Calculated properties

compound  space group  case  method  result
Pb4GeSe2Te3  No. 107  on the lattice of Pb4SnSe2Te3  LC-ωPBE+SOC  calculated VBM–CBM gap 3.39 eV
LiSb3O8  C2/m  -  B3PW91  calculated VBM–CBM gap 2.24 eV
HfSn2SiO8  No. 71  -  DFT-HSE06  calculated VBM–CBM gap 4.03 eV
TiSnTaSe6  No. 156  -  optB88-vdW  electronic DOS in a window of about ±0.2 eV centered on the Fermi energy 0.341 states/eV per atom